According to AM05, TaAg3 (space group Pm-3m, No. 221) ([111] axis strained uniaxially by +1.5%) has a volume of 17.2 Å³ per atom.